First-principles data

When Heusler TiRu2Al is calculated with AM05, the mean density of states in a window of roughly ±0.4 eV centred on E_F is 0.829 states/eV per atom. When BaCa3Sn8 in R32 is calculated with rev-vdW-DF2, the mean density of states in a window of roughly ±0.4 eV centred on E_F is 0.315 states/eV per atom. When Pb3Si4Ge7 in R3m (on the lattice of Sn3Si4Ge7) is calculated with DFT-LDA, the mean density of states in a window of roughly ±0.4 eV centred on E_F is 0.128 states/eV per atom. We ran rVV10 on HfZrTiTe3S3 in P1 and found that its mean density of states in a window of roughly ±0.4 eV centred on E_F is 0.348 states/eV per atom, its frequency of the highest optical mode at Γ in the computed cell is 297.4 cm^-1 and its energy relative to the composition-weighted average of HfZrTiS6 and HfZrTiTe6 in their P312 forms is 14.37 meV/atom.